Calculated properties

| crystal | case | method | remark | removal energy (at the easiest site found, with any ligands taken from the surface) [eV] |
|---|---|---|---|---|
| Si(111), with one OH on each top Si atom | removal of one surface atom as Si(g), 1.15 nm² slab cell | r²SCAN+rVV10 | not checked against measurements; an upper bound | 7.10 |
| initially bare anatase TiO2(001) surface at an adsorbed HF coverage of 10.9 nm⁻² | removal of one surface atom as H2O(g), 1.28 nm² slab cell | r²SCAN+rVV10 | not checked against measurements; a rebuilt layer, which a real surface needn't reach; an upper bound; the starting surface has a lower form | 0.61 |
| O/Ag(111) with 6.9 O atoms nm⁻² adsorbed on the originally clean surface | removal of one surface atom as Ag(g), 0.86 nm² slab cell | r²SCAN+rVV10 | not checked against measurements; a rebuilt layer, which a real surface needn't reach; an upper bound | 3.39 |
| GaN(10-10), with one NH2 on each top Ga and one H on each top N, after replacing 6.1 NH2 per nm² by Cl | removal of one surface atom as GaCl3(g), 0.99 nm² cell | r²SCAN+rVV10 | not checked against measurements; an upper bound | 6.16 |
| restructured bare (001) surface of monoclinic HfO2 following uptake of 11.4 HBr per nm² | removal of one surface atom as H2O(g), 1.05 nm² slab cell | r²SCAN+rVV10 | not checked against measurements; a rebuilt layer, which a real surface needn't reach; an upper bound | 1.21 |
| hexagonal La2O3 (0001), bare before modification, with 3.3 O/nm² substituted by 2 Br each | removal of one surface atom as LaBr3(g), 1.20 nm² slab cell | r²SCAN+rVV10 | not checked against measurements; a rebuilt layer, which a real surface needn't reach; an upper bound | 6.39 |
| hydroxylated, reconstructed SrO-terminated (001) surface of tetragonal SrTiO3, with OH bridging two Sr and lattice OH, after replacing 6.6 OH per nm² by F | removal of one surface atom as TiF4(g), 1.21 nm² slab cell | RPBE//r²SCAN+rVV10 | not checked against measurements; an upper bound | 6.50 |
| initially bare 4H-SiC(11-20), after adsorbing 7.5 I per nm² | removal of one surface atom as CI4(g), 1.07 nm² cell | rev-vdW-DF2//r²SCAN+rVV10 | not checked against measurements; an upper bound | 4.97 |
| initially bare cubic TaN(100), after replacing 2.6 N per nm² by 2 O each | removal of one surface atom as NO(g), 0.77 nm² cell | r²SCAN+rVV10 | not checked against measurements; a rebuilt layer, which a real surface needn't reach; an upper bound; r2SCAN+rVV10's magnetism here may be an artefact; the starting surface has a lower form | 8.20 |
| initially bare Ir(111), after adsorbing 11.8 O per nm² | removal of one surface atom as IrO3(g), 0.76 nm² cell | r²SCAN+rVV10 | not checked against measurements; a rebuilt layer, which a real surface needn't reach; an upper bound | 4.18 |
| H-passivated Ge(110) slab, one H per top Ge atom, with 1.5 HCl per square nanometre adsorbed on it | removal of one surface atom as GeH3(g), 1.36 nm² slab cell | rev-vdW-DF2//r²SCAN+rVV10 | not checked against measurements; a rebuilt layer, which a real surface needn't reach; an upper bound | 2.69 |